| Formula | Case | Functional | Remark | Result |
|---|---|---|---|---|
| low-cristobalite SiO$_2$(101) (single-silanol coverage: 4.9 nm⁻²) | band of the Si-O stretch of O bonded to Hf and Si (one mode per cell) at the reacting site after the step O-H* + Hf(OMe)4 → O-Hf(OMe)3* + MeOH, 1.6 nm² per periodic cell | r²SCAN+rVV10 | the product may have lower forms | average bond length for the stretching mode 1.603 Å; bond-parallel Cartesian force constant k$_∥$ between the two bonded atoms 27.4 eV/Å²; portion of the band attributable to the stated motion 47 % |
| H-terminated Si(110) | band of the Si-H stretch of SiH bonded to three Si (2 modes per cell) at the reacting site before the step H* + H* → H2(g) (at two bonded surface atoms (Si-H and Si-H)), 1.3 nm² per periodic cell | PBEsol | - | average bond length for the stretching mode 1.508 Å |